Simulation summary

Within HSE06+D3(BJ), a neutral Ta-on-Hf antisite defect (site 1 of 2) in trigonal Hf3TaSe8 (P-3m1) (supercell size: 36 atoms) is found to have a D(E) averaged from about 0.4 eV below to about 0.4 eV above EF of 0.267 states/eV per atom.
Within DFT-PBEsol, orthorhombic Y6PdCu5 (Cmmm) is found to have a bulk modulus K of 81 GPa.
A Ti-on-Cu substitution in delafossite LaCuO2 (R-3m) (sublattice concentration 1/8) was studied in DFT-r2SCAN, where its total spin moment ms of the cell equals 3 μ_B.
Ba4In4As3P (Pm) was studied in rMS-RPBEl, where its D(E) averaged from about 0.4 eV below to about 0.4 eV above EF equals 0.196 states/eV per atom.